{"compound": "GeP", "space_group": "R-3m, No. 166", "system": "sheet, 2 layers thick", "method": "LDA", "ionization potential [eV]": 5.11}